| Crystal | Symmetry | System | Theory | Remark | ΔΦ relative to the clean surface [eV] |
|---|---|---|---|---|---|
| Cu | Fm-3m | adsorbed atomic Br on the (111) surface, unreconstructed, with the B step (close-packed, with a triangular microfacet), on the vicinal (332) surface with terraces 11.7 Å wide, one Br per 7.6 Å of step, with Br in the terrace's middle, in an fcc hollow, bonded to 3 Cu of the terrace | GGA-PBEsol | converged only to about 0.04 eV | -0.04 |